Simulation summary

HSE06 ΔSCF gives an O atom (bonded to 3 Ga at 1.86 to 1.95 Å; 2.5 Å from the defect's centre; 6.0 Å into the β-Ga2O3 from the other interface) at an O vacancy (charge 0; 6.0 Å into the β-Ga2O3 from the interface) in a stack of amorphous Al₂O₃ on the (2̄01) surface of β-Ga₂O₃ (remark: atoms' shifts narrowly missed their lab check; one small model of the interface; the glass has partly ordered) a total O 1s core-level shift referenced to the mean line of defect-free β-Ga₂O₃ of 0.10 eV.
transition-state theory on PBEsol with r2SCAN+rVV10's prefactor gives an isolated Ti adatom on Au(111) under 1.5% biaxial tensile strain (remark: not checked against measurements) a jump rate per path along the easiest diffusion direction at 25 °C of 5.2e+10 s⁻¹ and a jump rate per path along the easiest diffusion direction at 100 °C of 1.2e+11 s⁻¹.